interstitial N in the subsurface of Si-terminated ZrSi₂(021) (axes c < a < b, 1.6 N atoms/nm², most stable site up to 2.58 Å deep) was studied in RPBE on rescaled rev-vdW-DF2 geometries (remark: the same calculation in rev-vdW-DF2 missed its lab check on pure metals; a host atom moved far off its site), where its E_abs = E(host + N) − E(host) − [E(NH₃, gas) − 3/2 E(H₂, gas)] equals 1.31 eV and its energy difference ΔE with respect to N at the surface adsorption site equals 1.15 eV. Within rev-vdW-DF2 on r²SCAN+rVV10 geometries, the reaction Si-O + H2O → Si-OH + H-O of one molecule with one Si-O bond in amorphous Na2Si2O5 (at one 1.58 Å bond picked as typical, with the attacked Si bonded to 4 O, and the leaving O to 1 Si and 3 Na at angles of 92°, 108° and 132° to the bond) (remark: barely checked against measurements; a learned potential made the glass; other bonds change too; probably about 0.2 eV too low, to judge by coupled cluster on molecules; the search is unsure in glasses with a metal; includes the molecule's move from another atom, where it may react more easily; the attacked bond doesn't fully break) is found to have an activation energy relative to the molecule's lowest-energy state next to the bond of 0.75 eV. Within r2SCAN meta-GGA, an O atom (bonded to 2 In, 1 Ga and 1 Zn at 1.97 to 2.15 Å) in amorphous In-Ga-Zn oxide (In:Ga:Zn = 3:1:1) (defect-free, quenched sample 2) (remark: such values missed their lab check; a learned potential made the glass) is found to have a C_Q(¹⁷O) of 2.59 MHz and an electric field gradient asymmetry parameter of 0.52. Within PBE0-D3(BJ)//ωB97X-D3(BJ), the gas-phase ion-pair formation e⁻ + ZnEt(NEtMe) → ZnEt⁻ + NEtMe⁺ (rearranged) + e⁻ (remark: not checked against measurements) is found to have a thermodynamic threshold (T = 0 K) of 7.36 eV.